Calculated properties

compound, symmetry, case, functional, remark, result
clean alpha-Al2O3 (0001), -, "ordered monolayer of the phosphonic acid C10H6F17O3P (R-PO(OH)2 → RPO3H* + H*, R = 1H,1H,2H,2H-perfluorodecyl, H* on a surface anion), 3.41 molecules per nm², 2 per cell", BEEF-vdW on rev-vdW-DF2 geometries, "this kind of calculation missed its lab check; such changes were mostly too negative; protons moved, so the layer isn't quite the equation's product; includes a rearrangement of the surface", "vacuum level shift ΔE_vac on coating, excluding band bending 1.61 eV"
hexagonal wurtzite AlN(0001) slab between the Ni-terminated (001) surfaces of two NiSi2 electrodes shorted together, -, "8 cation planes thick, fluorite-type NiSi2 strained to fit the film, abrupt single-domain model", RPBE on r2SCAN+rVV10 geometries, the same calculation in HSE06 missed its lab check; an electrode reconstructed, electron Schottky barrier height with polarization pointing away from the interface 2.52 eV; Schottky barrier for electrons Φ_Bn (P toward the contact) 1.84 eV; hole barrier Φ_h at the interface with negative bound polarization charge 1.79 eV; hole barrier height for polarization directed toward the interface 2.48 eV
amorphous Si3N4 with 4.3 NH2 and 4.3 NH per nm², -, "reaction N-H* + benzaldehyde → N-(benzaldehyde·H)*, 1.16 nm² cell", rev-vdW-DF2//r2SCAN+rVV10, not checked against measurements; its edge-sharing tetrahedra may be unusually reactive; one patch of a glass that a learned potential made; the slab has a lower form, ΔE_rxn (separated reactants → adsorbed products) -0.88 eV
amorphous HfAl2O5 network, -, "reaction Al-O + NH3 → Al-NH2 + H-O of one molecule with one Al-O bond, at one 1.8 Å bond picked for a low transition state, with the attacked Al bonded to 4 O, and the leaving O to 3 Al at angles of 120° and 131° to the bond", rev-vdW-DF2 on r2SCAN+rVV10 geometries, "barely checked against measurements; a learned potential made the glass; other bonds change too; probably about 0.2 eV too low, to judge by coupled cluster on molecules; the search is unsure in glasses with a metal; includes a lasting rearrangement of the glass", transition-state energy relative to the gas-phase molecule and pristine glass 0.89 eV
Ta(N(CH3)2)2(NH2) adsorbed on N-terminated ε-TaN(10-11), -, -, rev-vdW-DF2, -, minimum adsorbate–surface Ta–N distance 2.18 Å; nearest-neighbor distance from adsorbate Ta to surface Ta 2.77 Å; minimum adsorbate–surface N–Ta distance 2.21 Å; length of the longest Ta-N bond within the adsorbed species 2.19 Å; length of the longest C-N bond within the adsorbed species 1.49 Å
decomposition of adsorbed CHCHCCHCHC to adsorbed CCHCHC and adsorbed C2H2 on the W(110) surface, -, -, harmonic transition-state theory on r2SCAN+rVV10//rev-vdW-DF2, the same calculation in rev-vdW-DF2 missed its lab check on barriers, "log10(k_f/s⁻¹) at 200 °C 9.7; log10(k_f/s⁻¹) at 300 °C 10.3; log10(k_f/s⁻¹) at 400 °C 10.8; lg(k_rev/s⁻¹) at 300 °C, site-normalised, unit coverages -2.5"
CuAl intermetallic, "C2/m, No. 12", "Al vacancy, site of multiplicity 4 and symmetry m, lowest such form found, cell with β = 125°", PBEsol + dilute-defect thermodynamics with r2SCAN vibrations, the same calculation in r2SCAN missed its lab check on diffusion in compounds, log10 of the equilibrium defect concentration per lattice site at 400 °C in the stoichiometric crystal -11.3; log10 of the equilibrium defect concentration per lattice site at 400 °C with 0.2 at.% excess Al -11.9; log10 of the equilibrium defect concentration per lattice site at 400 °C with 0.2 at.% excess Cu -10.8
gaseous HfFCl2, -, name: dichlorofluorohafnium, ωB97M-V//ωB97X-D3(BJ), not checked against measurements, IE_v 8.14 eV; AIE 7.86 eV; vertical EA 1.29 eV; EA_adiab 1.34 eV; E(neutral) − E(anion) at the anion's equilibrium geometry 1.47 eV
"aqueous cleavage of the Zn-O bond of Zn(OH)(H2O)2-OZn(OH)(H2O)2 (a cluster model of an oxide of In, Ga, Zn or Sn, such as IGZO or ITO) by oxalic acid", -, "3 further explicit waters, etchant at 1 mol/L, a path on which the metal first binds the new group", PBE0-D3(BJ)/SMD//B3LYP-D4, "this method missed its lab check; the change with temperature is unreliable; the metal has fewer neighbors than in many solids, so may react far more easily than its film; the metal may hold too few waters; ωB97M-V's barriers on metals are below measured ones; forms with a further bridge, which can be much lower, were left out", "log₁₀(k_TST/s⁻¹) per bond (80 °C, [etchant] = 1 M) 9.8"
O vacancy in the vicinity of the a-In3GaZn2O8/a-Al2O3 interface, -, "5.2 Å into the amorphous Al2O3 from interface 1, at a site bonded to 4 Al", r2SCAN, one site in one model; shallow levels aren't counted; a nearby site is lower; a lower state of another sort isn't counted; a lower structure may be missing, thermodynamically stable charge state for all Fermi levels in the gap of amorphous In3GaZn2O8 2 e
"layered hexagonal phase of Ga0.75Sc0.25N with a lutetium cation fraction of 16.7%, constrained to stay flat", -, "stress-free, one quasi-random Ga28Sc12Lu8N48 cell", r2SCAN+rVV10, not checked against measurements, a-axis length 3.512 Å; c-axis length 4.598 Å
Ru(PF3) adsorbed on Ru(0001) precovered with 5.9 P per nm², -, 1.02 nm² cell, RPBE//rev-vdW-DF2, the same calculation in rev-vdW-DF2 missed its lab check on clean surfaces; the surface itself rearranges; a bond is so stretched that an adsorbate may be little more than its pieces; a ligand is bound by another atom than usual, change in E_ads with respect to the pristine surface (positive = less strongly bound) -1.17 eV
gaseous SePh, -, name: phenylselenium, ωB97M-V//ωB97X-D3(BJ), not checked against measurements, EA_adiab 2.17 eV
reaction Mo(acac)2* + O* → Mo(acac)* + CH3C(O)2CHC(CH3)O* on Mo(110), -, acac: acetylacetonate, RPBE//rev-vdW-DF2, "the saddle has no imaginary mode on a rigid slab; the saddle is only one stage's, and another may be higher; DFT didn't follow the whole path", activation barrier with respect to the separately adsorbed reactants 2.73 eV
gaseous W(CO)5(NH3)⁻, -, "doublet, anion of: amminepentacarbonyltungsten", ωB97X-D3(BJ), -, E_ZPE 2.087 eV
OH-terminated α-cristobalite SiO2(101) with 4.9 OH nm⁻² as single silanols, -, "reaction O-SiH3* + H → O-SiH2* + H2 (hydrogen abstraction by a radical; following O-H* + SiH3(NiPr2) → O-SiH3* + HNiPr2; the grafted Si is bonded to one O of the surface), 1.63 nm² cell", r2SCAN+rVV10, -, "calculated band gap of the thin slab before the reaction step (surface states included) 6.59 eV; calculated thin-slab band gap with surface states for the activated complex 4.04 eV; calculated E_gap (thin slab, incl. surface states, after reaction, any gas product removed) 2.48 eV"
gas-phase ligand-exchange reaction Zn(CH3)2 + SiH3N(CH3)2 → Zn(N(CH3)2)(CH3) + SiH3CH3, -, -, PW6B95-D3(BJ)//ωB97X-D3(BJ), not checked against measurements, enthalpy of reaction at 298 K 22.1 kJ mol⁻¹
[Ni(C2H7O7P2)(H2O)5]⁺ cation in water, -, "octahedral, triplet, ligand bound by 1 phosphoryl O, protonated at alcohol O and phosphoryl O ×3; ligand, in any protonation state: 1-hydroxyethane-1,1-diphosphonate", ωB97M-V/SMD//B3LYP-D4 with no outer waters, -, "Ni IAO atomic charge 1.40 e; intrinsic atomic orbital charge on the 1-hydroxyethane-1,1-diphosphonate ligand -0.79 e; mean net charge per inner-sphere water molecule in the intrinsic atomic orbital basis 0.08 e; most positive IAO partial charge among the hydrogen atoms 0.445 e; Ni spin population 1.78"
indium aluminum arsenide In3AlAs4, "P-43m, No. 215", "Fe-on-Al substitution, an ordered alloy", DD-RSH-CAM, -, "shortest Fe–As bond length, q = 0 2.48 Å; iron displacement from the lattice site in the 0 charge state 0.00 Å; shortest Fe–As bond length, q = -1 2.53 Å; iron displacement from the lattice site in the -1 charge state 0.00 Å"
gaseous HfCl3(O2CH), -, name: trichloro(formato)hafnium, binary-encounter-Bethe (BEB) theory on Hartree-Fock orbitals with an ωB97M-V threshold, not checked against measurements; Hartree-Fock's electronic state may differ from DFT's, peak electron-impact total ionization cross section (TICS) 16.1 Å²; peak position of the electron-impact ionization cross section 80 eV
gas-phase DEA reaction NH2OH + e⁻ → HONH + H⁻, -, parent molecule: hydroxylamine, ωB97M-V//ωB97X-D3(BJ), not checked against measurements, thermodynamic energy threshold E_thr at 0 K 2.79 eV
AlN (aluminum nitride), -, "B-N pair (B_Al–N_i), in its lowest form at each charge", HSE06, not checked against measurements, "minimum eigenvalue of the elastic dipole tensor P(q = -1), electron chemical potential at the VBM (positive for a defect that expands the host) -8.4 eV; middle principal elastic dipole moment at charge -1, Fermi level at VBM (sign convention: positive expands the crystal) -2.1 eV; largest eigenvalue of the defect force-dipole tensor at charge -1, with the Fermi level at the valence band edge (positive when the defect expands the lattice) 14.0 eV"
the second intermediate in the aqueous cleavage of the Si-O bond of Si(NH2)(OH)2-OSiH3 (a cluster model of silicon oxynitride) by acid hydrolysis with H3O⁺, -, "3 further explicit waters, etchant at 1 mol/L, associative path; at this point: adduct", B3LYP-D4/C-PCM, -, length of the Si–O bond to the leaving group 1.653 Å
gas-phase reaction AsEt3 → AsEt2 + Et, -, -, ωB97M-V//PBE0-D3(BJ), -, "bond dissociation enthalpy, ΔH_298 258.6 kJ mol⁻¹; Gibbs free energy of reaction at 298 K and 1 bar 200 kJ mol⁻¹; Gibbs free energy of reaction at 500 K and 1 bar 160 kJ mol⁻¹; Gibbs free energy of reaction at 700 K and 1 bar 120 kJ mol⁻¹"